Crystal, Space group, Case, Functional, Remark, Result
gas-phase EI fragmentation pathway SeO3 + e⁻ → SeO2 + O⁺ + 2e⁻, -, -, PBE0-D3(BJ)//ωB97X-D3(BJ), not checked against measurements, thermochemical threshold energy at 0 K 15.88 eV
dissociation of adsorbed CHCHCHCHCH into adsorbed CHCHCCHCH and H on Mo(110), -, -, optB88-vdW//rev-vdW-DF2, the same calculation in rev-vdW-DF2 missed its lab check, activation barrier from the adsorbed reactant 0.48 eV
a-InGaZnO (In:Ga:Zn = 1:1:4), -, "O atom (bonded to 1 Ga and 3 Zn; 3.67 Å from the defect) at an O vacancy (charge +2; the missing O was bonded to 1 In, 1 Ga and 1 Zn; nearest metals Ga at 1.9 Å, In at 2.1 Å, Zn at 2.3 Å, Zn at 3.2 Å and Zn at 3.3 Å)", LAK on r2SCAN geometries, "such values missed their lab check; a learned potential made the glass; includes a lasting rearrangement of the glass; the sign means little, as η is near 1", quadrupole coupling C_Q of ¹⁷O -2.22 MHz
amorphous InGaZnO4 with 6.9 OH per nm², -, "Ga atom (in C2H6GaO; bonded to C and O, and to 2 O of the surface) of the adsorbed product of the step O-GaEt2* + H2O → O-GaEt(OH)* + C2H6 (earlier: GaEt3 binds at O-H and loses Et as C2H6), coverage 0.86 per nm²", r2SCAN ΔSCF on r2SCAN+rVV10 geometries, "its lab check passed, but had no case like this; one small patch, and a learned potential made the glass; the surface is metastable, as it has a lower form; the product may have lower forms", core-level Ga 2p3/2 binding-energy shift (relative to the substrate's own line) 0.60 eV; initial-state part of the Ga 2p3/2 shift (relative to the substrate's own line) 0.39 eV; final-state (screening) part of the Ga 2p3/2 shift (relative to the substrate's own line) 0.21 eV
"wurtzite-structure (B4) CoO(0001) with 5.7 bridging OH per nm², standing in for the native oxide of cobalt", -, "bis(ethylcyclopentadienyl)ruthenium adsorbed on a full inhibitor layer of aniline (bound by aniline + OH* → C6H6N* + H2O; 3.6 per nm²), less one molecule per cell,, A = 1.40 nm², P = 10 Pa", transition-state theory on HSE06-D3(BJ)//r2SCAN+rVV10, not checked against measurements; the reference layer relaxed to a lower form; with estimated vibrations, "log10 of the equilibrium fractional coverage by the intact molecule, ignoring reactions (250 °C) -4.5"
BN, F-43m, "O on N's site next to a vacancy of B, charge -2, C3v symmetry, atom: the defect's O, with 3 B as neighbours", DFT-r2SCAN, -, "on-site force constant (stiffest axis, with all other atoms held) 31.9 eV/Å²; on-site force constant (middle axis, with all other atoms held) 30.6 eV/Å²; on-site force constant (softest axis, with all other atoms held) 20.3 eV/Å²"
Mn at the symmetric Σ9 (221)[1-10] tilt GB in Cu (fcc), -, "dopant on Cu site, 1.3 dopant atoms/nm²", LDA + Landauer transport, the same calculation in r2SCAN missed its lab check on pure metals' clean boundaries; the functionals differ widely on the added resistance; what a magnetic solute adds depends strongly on the functional; may not be converged, specific resistance added to the clean boundary's 0.040 fΩ m²; specific resistance 0.283 fΩ m²; mean electron reflection probability 24.4 %; Landauer conductance per area 0.8626 ×10¹⁵ S/m²
wurtzite ZnO with Se on 2.08% of the anion sites, -, "stress-free, Zn48O47Se cell", DFT-HSE06, not checked against measurements, lattice constant a 3.264 Å; lattice constant c 5.247 Å